Simulation summary

AuNiS₂ [R-3m] | SevenNet-l3i5 (machine-learned potential) | V/N: 17.6 Å³ per atom
InGaAl4P2As4 [Cm], on the lattice of InGaAl4P2Sb4 | PBEsol | lowest zone-center optical phonon frequency (negative if imaginary): 71.46 cm-1
TiCu₂ [Cmcm] | PBEsol+SOC (remark: doubtful: it includes the strain energy of another functional's geometry) | energy difference ΔE with respect to the P6/mmm phase: 5.64 meV per atom
BaAlGaO₄ [Cc] | AM05 | electron effective mass: 0.41 m₀
Ba₂CaScSb₂ [P-4m2] | LDA (remark: doubtful: the average over energy may be far from the value at the Fermi level itself, and can even change the other way) | density of electronic states g(E) within roughly 0.4 eV on either side of the Fermi level: 1.334 states/eV per atom
Mn₂GaBi₃ [P-4m2] | r2SCAN+rVV10 | computed E_gap: 0.00 eV
Sn₃GeO₈ [P-4m2], -2% equibiaxial strain in (110) | r2SCAN (remark: without LO-TO splitting) | highest Γ-point phonon frequency: 802 cm-1
Cr2Pt [Fd-3m] | HSE06 | V/N: 12.4 Å³ per atom